Computed values

lanthanum gold sulfide (La$_{3}$AuS$_{6}$) (#2), -3.6% biaxial strain in the (001) plane; HSE06; d$_{max}$ from S to its first coordination shell 2.921 Å; lattice strain Δd/d$_{0}$ of the (001) planes 4.648 %